Computed values

Formula, Symmetry, System, Method, Remark, Electron affinity (EA) [eV]
monoclinic dibarium trisilicate (100) surface, P21/c, film 12.4 angstroms in thickness, vdW-DF2, -, 2.24
Cu2InGaSe2Te2, C2, "(100) surface, 5.9 Å film", PBEsol+D3, -, 3.75
tetragonal CdZn4Te5 (100) surface, I-4, film 19.4 angstroms in thickness, PBEsol, -, 4.10
NaGaAs, C2/m, "(001) surface, 7.1 Å film", rVV10, -, 2.92
In5P2As3, I-4m2, "(100) surface, 6.4 Å film", HSE06, -, 4.33
orthorhombic copper germanium sulfide (010) surface, Fdd2, film 5.6 angstroms in thickness, HSE06, -, 5.12
tetragonal YAgS2 (001) surface, P-421m, film 16.3 angstroms in thickness, HISS, -, 3.12
FeGeO3 clinopyroxene, C2/c, "(001) surface, 5.0 Å film", HSE12, doubtful: this k-mesh is coarse for a metal, 3.37
cubic IrPTe (001) surface, P213, film 15.1 angstroms in thickness, HISS, -, 4.36
Nb3VN4, P3m1, "(11-20) surface, 4.7 Å film", HSE06, -, 3.25
In3GaSe3S, -, "Zn-for-Ga substitution in a sheet, 1 out of 4", WC, -, 5.42
rhombohedral NiGaO3 (100) surface, R-3, film 8.2 angstroms in thickness, PBEsol, -, 6.79